formula; symmetry; case; method; remark; result
MgO; -; N migration by the vacancy mechanism, rock-salt, on O's site, paired with a vacancy of O, charge +1; CCSD(T) embedded in RPA+; this method missed its lab check; three-dimensional diffusion barrier 2.50 eV
Y₃ScO₆; Cmc2₁; native scandium interstitial; hybrid DFT (HSE06); further charges may be stable; "(+2/+3) charge transition level above the VBM 3.72 eV; (+2/+3) charge transition level below the CBM 1.67 eV; (+1/+2) charge transition level above the VBM 4.69 eV; (+1/+2) charge transition level below the CBM 0.71 eV; (0/+1) charge transition level above the VBM 4.81 eV; (0/+1) charge transition level below the CBM 0.58 eV"
ordered Mg₀.₇₅Cd₀.₂₅Te; P4̄m2; antisite tellurium on the cadmium sublattice; r2SCAN+rVV10 with HSE06 band edges; -; "unpaired electron number in the q = +2 state 0.00; unpaired electron number in the q = +1 state 1; unpaired electron number in the q = 0 state 0.00; unpaired electron number in the q = -1 state 1; unpaired electron number in the q = -2 state 0.00"
ScHf4N5; R-3m; (0001) surface, ending in half a plane of Sc over N; DFT (r2SCAN); -; surface energy 2.74 J/m^2
B1 lead(II) telluride; -; substitutional iodine on the tellurium site, under the most favorable growth conditions for the defect; r2SCAN+rVV10 with HSE06 band edges; further charges may be stable; "E_form at the VBM (q = +1) -0.63 eV; E_form at the VBM (q = 0) 0.52 eV"
(010) SrSn₄ surface; Cmcm; 2 Sn termination above Sr; DFT (r2SCAN); -; work function Φ 4.14 eV
(101) NpPd₂Si₂ surface; I4/mmm; half a plane of Np termination above Pd; DFT (r2SCAN); -; surface energy 1.62 J/m^2
FeB-type hafnium monosilicide; -; single arsenic impurity atom; DFT (r2SCAN); "it replaces Si; with a chemical potential of -0.93 eV for the replaced atom"; solution energy E_sol (elemental solute reference) -0.48 eV
(100) Bi₂Pd(SeO₃)₄ surface; P2₁/c; O termination above BiO, from the bulk band edges; hybrid DFT (HSE06); -; electron affinity χ 3.73 eV
alpha-quartz GeO2; P3121; Al on Ge's site next to Si on Ge's site; DFT (r2SCAN); -; "(0/+1) charge transition level above the VBM -0.07 eV; (−1/0) charge transition level above the VBM 0.87 eV"
(010) Pb₂UTeO₈ surface; P2₁/c; O termination above Pb; DFT (r2SCAN); -; surface energy 0.69 J/m^2
LiCuO; I4/mmm; hydrogen interstitial; r2SCAN with HSE06 band edges; -; "zero-phonon line for hole capture in charge state -1 1.61 eV; lattice relaxation energy for hole capture by the -1 charge state 0.25 eV; emission peak energy for radiative hole capture in charge state -1 1.35 eV; luminescence band width at 300 K for capture of a hole by the defect with charge -1 0.33 eV"
wurtzite GaN; P63mc; Tm on Ga's site, in the growth that favours it most; r2SCAN with HSE06 band edges; -; E_form at the VBM (q = 0) 1.52 eV
(100) La₂Ag₃InGa₄ surface; P4̄m2; LaAg₂Ga₂ termination above LaAgInGa₂; DFT (r2SCAN); -; work function Φ 3.85 eV
HgBeTe₂; I4̄2d; substitutional iodine on the tellurium site, under the most favorable growth conditions for the defect; r2SCAN+rVV10 with HSE06 band edges; -; defect formation enthalpy with the Fermi energy at midgap 1.19 eV
(101̄2) molybdenum dinitride surface; P6̄m2; N termination above MoN, from the bulk band edges; hybrid DFT (HSE06); -; IP 5.58 eV
(010) CsHg₅Cl₁₁ surface; C2/m; 2 Cl termination above 2 Hg; r2SCAN+rVV10; -; surface energy 0.19 J/m^2
CuAu-I ordered InGaAs2; P-4m2; Si on Ga's site next to interstitial H, an ordered alloy; DFT (r2SCAN); Si_Ga–H_i(+2) can rearrange into a lower defect; (0/+2) charge transition level above the VBM 0.06 eV
CsTaB2O6; Pmn21; O vacancy, site 2a at 0 0.04 0.38, in the growth that favours it most; r2SCAN with HSE06 band edges; further charges may be stable; "E_form at the VBM (q = +2) -6.14 eV; E_form at the VBM (q = +1) -2.22 eV"
(201̄) Y₂VO₅ surface; C2/c; O termination above O; r2SCAN+U; -; isotropic part of the surface stress tensor (positive for tension) 0.8 N/m
ordered In₀.₂₅Al₀.₇₅Sb; P4̄3m; substitutional silicon on the aluminum site; r2SCAN+rVV10 with HSE06 band edges; further charges may be stable; "(−1/+1) charge transition level above the VBM 1.42 eV; (−1/+1) charge transition level below the CBM 0.09 eV"
low quartz (silicon dioxide); -; substitutional magnesium on the silicon site paired with substitutional fluorine on the oxygen site; DFT (r2SCAN); "the host may rearrange around F_O–Mg_Si(+1); the host may rearrange around Mg_Si(0)"; pairing energy for F_O• + Mg_Si× → (F_O-Mg_Si)• (positive if bound) 1.98 eV
zinc-blende Si₀.₅Ge₀.₅; F4̄3m; fluorine interstitial paired with substitutional tin on the germanium site, modeled as an ordered alloy; DFT (r2SCAN); -; (−1/+1) charge transition level above the VBM 0.17 eV
CsTmS2; R-3m; interstitial Cs; DD-RSH-CAM; 4f levels left out; "(0/+1) charge transition level above the VBM 3.63 eV; (0/+1) charge transition level below the CBM 0.05 eV"
(101̄1) Ni3Sn-type MoRh₃ surface; -; MoRh termination above 2 Rh; DFT (r2SCAN); -; work function Φ 4.52 eV
C22H22CoN4O6; P-1; -; r2SCAN+rVV10; -; "single-layer thickness (outermost atoms, center to center) 4.77 Å; center-to-center distance between adjacent layers in the bulk 4.70 Å; shortest interlayer contact 1.84 Å"
(111) FeSi-type ruthenium monosilicide surface; -; half a plane of Ru termination above 3 Si, from the bulk band edges; hybrid DFT (HSE06); -; IP 4.94 eV
Sr7In3O2; Cmmm; (110) surface, ending in In over Sr; DFT (r2SCAN); -; work function Φ 2.79 eV
ordered In₁.₇₅Ga₀.₂₅O₃; C2/c; substitutional chlorine on the oxygen site, at (0.13, 0.37, 0.04), Wyckoff 8f; hybrid DFT (HSE06); -; "(0/+1) charge transition level above the VBM 2.63 eV; (0/+1) charge transition level below the CBM 0.02 eV"
(010) Ga₄Al₅ surface; Cmmm; Ga₂Al termination above 3 Al; DFT (r2SCAN); -; surface energy 0.64 J/m^2
Cs2MnSnTe4; Fddd; (011) surface, ending in Cs over Te, from the bulk band edges; r2SCAN+rVV10; -; electron affinity χ 2.89 eV
ordered Mg₀.₅Hg₀.₅S; R3m; neutral magnesium vacancy, Mg-rich conditions; DFT (r2SCAN); -; formation energy E_f 5.37 eV